DFT results

LAK with a full core hole on r2SCAN geometries run on a-InGaZnO4, O atom (neighbours Ga at 1.87 Å (which has 4 O), Zn at 1.95 Å (4 O), Zn at 2.24 Å (5 O), In at 2.26 Å (6 O); 2.58 Å from the defect) at an O vacancy (charge +2; the missing O was bonded to 1 In, 1 Ga and 2 Zn; nearest metals Zn at 2.2 Å, Zn at 2.4 Å, Ga at 2.5 Å, In at 2.6 Å and Ga at 3.5 Å) (remark: such values missed their lab check; a learned potential made the glass) finished: O K-edge absorption onset shift relative to the same atom without the defect = -0.39 eV, change in oxygen K-edge X-ray absorption centroid energy from that of the same atom without the defect = -0.12 eV